compound	case	functional	remark	result
missing O atom with H added, near the boundary of amorphous La₂O₃ on amorphous SiO₂	1.8 Å from interface 1 on the amorphous La₂O₃ side	HISS	one site in one model; the defect moves or rebonds away from this site; a lower structure may be missing; the passivant doesn't stay bonded at the defect; includes a wider rearrangement of the stack; an unsure charge correction; not checked against measurements	binding energy (positive if bound) relative to a free H atom (Fermi level at the VBM of amorphous La2O3) 5.91 eV; binding energy (positive if bound) relative to a free H atom (Fermi level at mid-gap of amorphous La2O3) 3.23 eV
Hf on Ga's site with added H near the interface of amorphous Al2O3 on β-Ga2O3(-201)	2.3 Å into the β-Ga2O3 from interface 1	r²SCAN	one site in one model; its depth differs with its charge; not checked against measurements	binding energy (positive if bound) relative to a free H atom (Fermi level at the VBM of β-Ga2O3) 4.39 eV; binding energy (positive if bound) relative to a free H atom (Fermi level at mid-gap of β-Ga2O3) 2.88 eV; binding energy (positive if bound) relative to a free H atom (Fermi level at the CBM of β-Ga2O3) 1.37 eV
oxygen vacancy with an added hydrogen atom near the interface of monoclinic HfO₂(001) deposited on amorphous SiO₂	1.5 Å inside the m-HfO₂ layer, measured from interface 1	HSE	one site in one model; the defect moves or rebonds away from this site; not checked against measurements	binding energy (positive if bound) relative to a free H atom (charge +1 before and after) 3.04 eV
O-site C with added H close to the a-SiO₂/a-InGaZnO₄ interface	1.7 Å from interface 1 on the amorphous InGaZnO₄ side	r²SCAN	one site in one model; includes a wider rearrangement of the stack; an unsure charge correction; its depth differs with its charge; the passivant doesn't stay bonded at the defect; a nearby site is lower; a lower state of another sort isn't counted; not checked against measurements	binding energy (positive if bound) relative to a free H atom (Fermi level at the VBM of amorphous InGaZnO4) 4.37 eV; binding energy (positive if bound) relative to a free H atom (Fermi level at mid-gap of amorphous InGaZnO4) 3.61 eV; binding energy (positive if bound) relative to a free H atom (Fermi level at the CBM of amorphous InGaZnO4) 2.86 eV
O-site N with added H close to the a-Al₂O₃/a-InGaZnO₄ interface	2.5 Å from interface 1 on the amorphous InGaZnO₄ side	r²SCAN	one site in one model; includes a wider rearrangement of the stack; the passivant doesn't stay bonded at the defect; not checked against measurements	binding energy (positive if bound) relative to a free H atom (charge +5 before and after) 3.39 eV
an O vacancy with added H near the interface of Al2O3 on GaN(0001)	1.1 Å into the amorphous Al2O3 from interface 1, the Ga face, (0001), of GaN against Al2O3	r²SCAN	one site in one model; includes a wider rearrangement of the stack; a lower structure may be missing; the passivant doesn't stay bonded at the defect; not checked against measurements	binding energy (positive if bound) relative to a free H atom (charge +2 before and after) 1.37 eV; binding energy (positive if bound) relative to a free H atom (Fermi level at the VBM of GaN) 3.06 eV
an In dangling bond (backed by two As and two O) with added H near the interface of Al2O3 on In-terminated InAs(001)	1.0 Å into the InAs from interface 1, the upper cation-terminated (001) face of InAs against Al2O3	HSE	one site in one model; a lower structure may be missing; a form with H as a separate proton is probably lower; not checked against measurements	binding energy (positive if bound) relative to a free H atom (Fermi level at the VBM of InAs) 0.37 eV; binding energy (positive if bound) relative to a free H atom (Fermi level at mid-gap of InAs) 0.49 eV